r2SCAN+rVV10 predicts that YNiCuZn (R3m) has a cell volume per atom of 16.6 A^3/atom.
PBEsol+SOC gives ZrCoCuZn (F-43m, no. 216) a computed band gap E<sub>g</sub> of 0.00 eV.
WC predicts that Ti3Ni2Ga (P4/mmm) (on the lattice of Sc3Ni2Ga) has a net magnetization of 0.29 μ_B/atom.
GGA-PBEsol gives D019 Mn<sub>3</sub>Sn a net magnetization of 1.24 μ_B/atom.
GGA-PBEsol gives ZrRuPtZn (Pmmm, no. 47) an average DOS within approximately ±0.2 eV of the Fermi level of 0.176 states/eV per atom, a mean carrier speed at the Fermi energy of 5.607 10⁵ m/s, a Hill-averaged shear modulus G<sub>H</sub> of 79.14 GPa, a VRH Young's modulus of 210.0 GPa, an orientationally averaged unscreened plasma frequency of 3.423 eV and a (ρλ)_avg over directions of 28.51 10⁻¹⁶ Ω m².
DFT-LDA gives wurtzite magnesium telluride (P6<sub>3</sub>mc, no. 186) (uniaxial strain ε = -1% along [11-20]) a lowest zone-center optical phonon frequency (negative if imaginary) of 35.82 cm-1, an ε<sub>∞</sub> (isotropic average) of 5.617 and an isotropically averaged refractive index n(λ → ∞) of 2.370.
vdW-DF3-opt2 gives MgCdZn4Se2Te4 (C222) a hole effective mass m<sub>h</sub>* harmonically averaged over directions of 0.208 m_0.
r2SCAN meta-GGA gives InGa<sub>3</sub>NP<sub>2</sub>As (Pmm2, no. 25) a cell volume per atom of 19.5 A^3/atom.
HISS+SOC gives Ba2ReH7 (Cm) (-1.6% biaxial strain in the (001) plane) a computed band gap E<sub>g</sub> of 2.61 eV.
SevenNet-0 (machine-learned potential) gives CuAlSi<sub>2</sub>O<sub>6</sub> (R32, no. 155) an E<sub>form</sub> of -2.01 eV atom⁻¹.
HSE06 hybrid DFT predicts that Y<sub>2</sub>In<sub>2</sub>Se (R-3m, no. 166) (remark: doubtful: it includes the strain energy of another functional's geometry) has an E<sub>form</sub> of -1.04 eV atom⁻¹.
PET-MAD-S 1.6 (machine-learned potential) predicts that RbInF2Cl2 (P4/mmm) (remark: without LO-TO splitting) has a maximum zone-center phonon frequency (no LO-TO splitting) of 515 cm-1.
DFT-LDA gives YInBr<sub>6</sub> (C2, no. 5) an E<sub>form</sub> of -1.68 eV atom⁻¹.
SevenNet-l3i5 (machine-learned potential) gives Pd<sub>5</sub>In<sub>7</sub> (I4mm, no. 107) (remark: without LO-TO splitting) a maximum zone-center phonon frequency (no LO-TO splitting) of 184 cm-1.
r2SCAN meta-GGA predicts that Sr<sub>2</sub>PdCu (R3m, no. 160) (under biaxial strain of -3% in the (11-20) plane) has a lattice parameter a of 4.297 angstrom, a unit-cell edge length c of 22.72 angstrom, a density ρ of 4.622 g/cm3, a mean distance to the closest neighbouring atom of 2.799 angstrom, a minimum distance from Pd to its nearest neighbors of 2.491 angstrom and a d<sub>max</sub> from Pd to its first coordination shell of 2.523 angstrom.
r2SCAN meta-GGA gives Na2TlInBr4 (P2/m) a low-frequency dielectric constant of 14.4.
HSE06 hybrid DFT predicts that WPd<sub>2</sub>In (P4/mmm, no. 123) has a C33 of 251.9 GPa, a C44 of 82.90 GPa, a Voigt-Reuss-Hill Poisson ratio ν<sub>VRH</sub> of 0.324, a longitudinal acoustic velocity (polycrystalline average) of 4.660 km s⁻¹, a transverse sound velocity v<sub>t</sub> of the polycrystalline aggregate of 2.376 km s⁻¹ and a Debye characteristic temperature from elastic data of 314.2 K.
r2SCAN+D4 gives AgBiO<sub>2</sub> (C2/m, no. 12) a computed band gap E<sub>g</sub> of 1.96 eV.
GGA-PBEsol predicts that Fr<sub>2</sub>Na<sub>3</sub>Cl<sub>5</sub> (C2/m, no. 12) has a low-frequency dielectric constant of 6.7.
r2SCAN meta-GGA gives Cs<sub>2</sub>SrZn<sub>2</sub>Se<sub>3</sub>S (Cm, no. 8) an ε<sub>∞</sub> (isotropic average) of 4.421 and an isotropically averaged refractive index n(λ → ∞) of 2.103.
SCAN0 gives ordered Sn<sub>0.125</sub>Si<sub>0.875</sub> (R3, no. 146) (under biaxial strain of +1.5% in the (0001) plane) a total energy per atom referenced to zero strain of 4.580 meV/atom and a ⟨σ<sub>∥</sub>⟩ (tension positive) of 2.461 GPa.
PET-OMat-S (machine-learned potential) predicts that SrIrZn (Imma, no. 74) has a lowest zone-center optical phonon frequency (negative if imaginary) of -39.66 cm-1.
r2SCAN meta-GGA gives MgZr3 (I4/mmm) (+0.75% biaxial strain in the (001) plane) a lattice parameter a of 4.471 angstrom, a unit-cell edge length c of 9.083 angstrom, a density ρ of 5.450 g/cm3, a mean distance to the closest neighbouring atom of 3.162 angstrom, a minimum distance from Mg to its nearest neighbors of 3.162 angstrom and a d<sub>max</sub> from Mg to its first coordination shell of 3.187 angstrom.
GGA-PBEsol gives CaO<sub>3</sub> (Aea2, no. 41) a transverse sound velocity v<sub>t</sub> of the polycrystalline aggregate of 2.953 km s⁻¹ and a Debye characteristic temperature from elastic data of 432.4 K.